* CdPbBr2I2 (space group C2/m), [010]–[001] shear strain: +3.38%: GW (G0W0@HSE06) calculated smallest direct gap 4.274 eV
* MnLaSi2 (space group Cmcm): PBEsol+DMFT largest lasting moment of a d shell in the paramagnet 3.027 μB, largest instantaneous moment of a d shell 3.308 μB
* AlGaN2 (space group R-3m), P = 3 GPa: PBEsol calculated smallest direct gap 2.888 eV
* Ta2AlScO8 (space group Cmmm): r2SCAN volume 11.1 Å³ per atom